DFT results

According to r2SCAN+rVV10//rev-vdW-DF2, dissociation of adsorbed SiH2Cl2 into SiHCl2* and H* on Si-terminated CoSi2(111) bearing 3.6 CO per nm² (1.12 nm² cell) (remark: the same calculation in rev-vdW-DF2 missed its lab check on clean surfaces' barriers; the clean surface's value is doubtful; it binds differently on the clean surface) has a TS energy shift, covered minus clean surface, gas-referenced of 0.38 eV.